DFT results

At the r²SCAN0 level, Ag2CdSiSe3Te in No. 8 (at 0.5 GPa) shows a computed band gap of 2.09 eV.
According to DFT-LDA, C6H8Br2N2Ni in No. 13 has a computed band gap of 0.58 eV.